Computed values

r²SCAN gives Bi1 Mg2 Na3 O6 [C2/m] a number of electrons in occupied 6s states per Bi atom of 1.0, an occupied Bi 6s band center relative to the valence band maximum of -7.97 eV, a number of electrons in occupied 6p states per Bi atom of 1.2, an occupied Bi 6p band center relative to the valence band maximum of -3.35 eV, a number of electrons in occupied 2p states per O atom of 5.2 and an occupied O 2p band center relative to the valence band maximum of -1.29 eV.

r²SCAN+rVV10 predicts that CsRbGeTeS2 [C2/m] has a number of electrons in occupied 4p states per Ge atom of 2.3, a number of electrons in occupied 5s states per Te atom of 1.8, an occupied Te 5s band center relative to the valence band maximum of -9.74 eV, a number of electrons in occupied 5p states per Te atom of 4.8, an occupied Te 5p band center relative to the valence band maximum of -0.92 eV and a number of electrons in occupied 3p states per S atom of 4.8.

r²SCAN+rVV10 gives C$_{26}$H$_{24}$CdF$_{2}$N$_{8}$O$_{10}$ [P$\bar{1}$] a number of electrons in occupied 2p states per N atom of 3.5, an occupied N 2p band center relative to the valence band maximum of -5.48 eV, a number of electrons in occupied 1s states per H atom of 0.6, an occupied H 1s band center relative to the valence band maximum of -6.19 eV, a number of electrons in occupied 2p states per F atom of 5.2 and an occupied F 2p band center relative to the valence band maximum of -6.39 eV.

r²SCAN gives KLaTiO4 [P4/nmm] a number of electrons in occupied 3p states per K atom of 6.0, an occupied K 3p band center relative to the valence band maximum of -11.80 eV, a number of electrons in occupied 5d states per La atom of 1.2, an occupied La 5d band center relative to the valence band maximum of -1.99 eV, a number of electrons in occupied 4f states per La atom of 0.2 and an occupied La 4f band center relative to the valence band maximum of -1.14 eV.

r²SCAN predicts that Cu8 Mg1 Sn3 [P3m1] has a number of electrons in occupied 3d states per Cu atom of 9.8, a Cu 3d-band center vs. E$_{F}$ (occupied states) of -3.29 eV, a number of electrons in occupied 5s states per Sn atom of 1.6, a Sn 5s-band center vs. E$_{F}$ (occupied states) of -7.36 eV, a number of electrons in occupied 5p states per Sn atom of 3.1 and a Sn 5p-band center vs. E$_{F}$ (occupied states) of -4.11 eV.

r²SCAN+rVV10 gives C$_{15}$H$_{13}$FN$_{2}$S [P$\bar{1}$] a number of electrons in occupied 3p states per S atom of 3.9, an occupied S 3p band center relative to the valence band maximum of -2.94 eV, a number of electrons in occupied 2p states per F atom of 5.3 and an occupied F 2p band center relative to the valence band maximum of -6.48 eV.

r²SCAN predicts that Co7Pd [P-6m2] has a number of electrons in occupied 3d states per Co atom of 7.7, a Co 3d-band center vs. E$_{F}$ (occupied states) of -2.71 eV, a number of electrons in occupied 4d states per Pd atom of 9.3 and a Pd 4d-band center vs. E$_{F}$ (occupied states) of -4.12 eV.

r²SCAN gives Cu1 Ga1 Si1 Ti1 [P4/nmm] a number of electrons in occupied 3d states per Ti atom of 3.1, a Ti 3d-band center vs. E$_{F}$ (occupied states) of -1.86 eV, a number of electrons in occupied 3d states per Cu atom of 9.7, a Cu 3d-band center vs. E$_{F}$ (occupied states) of -3.85 eV, a number of electrons in occupied 4s states per Ga atom of 1.1 and a Ga 4s-band center vs. E$_{F}$ (occupied states) of -6.35 eV.